Compound	Symmetry	Case	Theory	Remark	Result
beta-gallium(II) sulfide	No. 194	uniaxial ε_[0001] = +2.25%, ε_⊥ = 0	r²SCAN+D3(BJ)	-	average nearest-neighbor distance 2.328 Å; minimum first-shell distance around Ga 2.328 Å; longest center-to-vertex distance in the Ga coordination polyhedron 2.440 Å
matlockite-type BaFCl	-	sheared by +3.6% between the [001] and [110] axes	r2SCAN	-	average nearest-neighbor distance 2.835 Å; minimum first-shell distance around Cl 3.228 Å; longest center-to-vertex distance in the Cl coordination polyhedron 3.388 Å
Ti6AlSb2	P-62m	on the lattice of Ti6SnSb2	r2SCAN	-	average nearest-neighbor distance 2.706 Å; mean distance between the aluminum site and the 9 closest atoms 2.652 Å
Cs2CdHgSb2	P-6m2	on the lattice of Rb2CdHgSb2	r2SCAN	-	average nearest-neighbor distance 3.176 Å; mean distance between the cesium site and the 12 closest atoms 3.926 Å
Sb4Se4TeS	No. 10	(001) plane strained biaxially by -1.5%, remaining dimensions unchanged	r²SCAN+D3(BJ)	-	average nearest-neighbor distance 2.794 Å; minimum first-shell distance around Te 3.023 Å; longest center-to-vertex distance in the Te coordination polyhedron 3.086 Å
CuBi2VO6	C2/m	on the lattice of CuBi2MnO6	r2SCAN	doubtful: a control may not isolate what it is meant to, or may not be quite as described	average nearest-neighbor distance 1.962 Å; mean distance between the vanadium site and the 6 closest atoms 1.939 Å
In5AlP4As2	P3m1	on the lattice of In5AlP4Sb2	r2SCAN	-	average nearest-neighbor distance 2.592 Å; mean distance between the arsenic site and the 4 closest atoms 2.671 Å
HfWTi2C4	No. 160	same cell size and shape as TaWTi2C4	r2SCAN	-	average nearest-neighbor distance 2.172 Å; mean distance between the hafnium site and the 6 closest atoms 2.247 Å
Y4AsBiSb2	No. 65	(001) plane strained biaxially by -3.6%, remaining dimensions unchanged	r2SCAN	-	average nearest-neighbor distance 2.930 Å; minimum first-shell distance around Bi 3.056 Å; longest center-to-vertex distance in the Bi coordination polyhedron 3.101 Å
Rb2ZrBr6	No. 225	same cell size and shape as Rb2ZrCl6	HSE06	-	average nearest-neighbor distance 2.836 Å; average distance from the Br site to its first coordination shell 2.599 Å
Y6P3TeS2	C2/m	+1.12% shear strain between [100] and [010]	r2SCAN	-	average nearest-neighbor distance 2.774 Å; minimum first-shell distance around P 2.705 Å; longest center-to-vertex distance in the P coordination polyhedron 2.838 Å
Lu4Cu4O4SSe3	No. 99	same cell size and shape as La4Cu4O4SSe3	PBEsol	-	average nearest-neighbor distance 2.337 Å; mean distance between the lutetium site and the 4 closest atoms 2.241 Å
CuC4N3	No. 46	same cell size and shape as AgC4N3	HSE06+D3	-	average nearest-neighbor distance 1.302 Å; mean distance between the copper site and the 3 closest atoms 2.062 Å
CdInAlSe3Te	P1	+3.6% uniaxial strain along [100], other dimensions held	r2SCAN	-	average nearest-neighbor distance 2.519 Å; minimum first-shell distance around Al 2.416 Å; longest center-to-vertex distance in the Al coordination polyhedron 2.644 Å
GaAlAsBi	R3m	on the lattice of GaAlAsSb	r2SCAN	-	average nearest-neighbor distance 2.515 Å; mean distance between the bismuth site and the 4 closest atoms 2.640 Å
AgAlO2	Pna21	+1.2% shear strain between [001] and [010]	r2SCAN	-	average nearest-neighbor distance 1.904 Å; minimum first-shell distance around Ag 2.339 Å; longest center-to-vertex distance in the Ag coordination polyhedron 2.501 Å
WRu4Al3	No. 139	uniaxial ε_[100] = -2.25%, ε_⊥ = 0	r2SCAN	-	average nearest-neighbor distance 2.562 Å; minimum first-shell distance around W 2.577 Å; longest center-to-vertex distance in the W coordination polyhedron 2.613 Å
Be2ZnSe3	No. 9	(001) plane strained biaxially by +3.6%, remaining dimensions unchanged	r2SCAN	-	average nearest-neighbor distance 2.307 Å; minimum first-shell distance around Be 2.274 Å; longest center-to-vertex distance in the Be coordination polyhedron 2.347 Å
tellurium dioxide (TeO2)	No. 43	sheared by +3% between the [100] and [010] axes	HSE06	-	average nearest-neighbor distance 1.871 Å; minimum first-shell distance around Te 1.866 Å; longest center-to-vertex distance in the Te coordination polyhedron 2.131 Å
ε-iron monosilicide	No. 198	(001) plane strained biaxially by +3%, remaining dimensions unchanged	r2SCAN	-	average nearest-neighbor distance 2.290 Å; minimum first-shell distance around Fe 2.290 Å; longest center-to-vertex distance in the Fe coordination polyhedron 2.767 Å
Sr2Zn3CdO6	C2	on the lattice of Ba2Zn3CdO6	HSE06	-	average nearest-neighbor distance 2.138 Å; mean distance between the strontium site and the 8 closest atoms 2.805 Å
HfS3	P21/m	+3% uniaxial strain along [100], other dimensions held	HSE06+D3	-	average nearest-neighbor distance 2.310 Å; minimum first-shell distance around S 2.057 Å; longest center-to-vertex distance in the S coordination polyhedron 2.756 Å
MgBeGe2As4	No. 82	same cell size and shape as MgBeSi2As4	r2SCAN	-	average nearest-neighbor distance 2.329 Å; mean distance between the germanium site and the 4 closest atoms 2.415 Å
CdPb2S3	No. 71	same cell size and shape as MgPb2S3	r2SCAN	-	average nearest-neighbor distance 2.778 Å; mean distance between the cadmium site and the 6 closest atoms 2.769 Å